DFT results

GaN, complex of substitutional As on the N site and substitutional As on the N site, total spin moment of 0 μB in the +2 charge state and 1 μB in the +1 charge state by DD-r2SCAN (remark: such values missed their lab check) → free-to-bound emission linewidth at 0 K (electron capture in charge state +2) 0.43 eV
ALD surface step BH3* + F* → BH2* + HF* on Ru(0001) with 11.8 nm⁻² of preadsorbed F, supercell area of 1.02 nm² by harmonic transition-state theory on optB88-vdW//rev-vdW-DF2 (remark: the same calculation in rev-vdW-DF2 missed its lab check on clean surfaces' barriers; an adsorbed state may be short-lived; only an estimate, as no saddle converged) → log10 kb (s⁻¹ per site, unit coverages) at 300 °C -7.2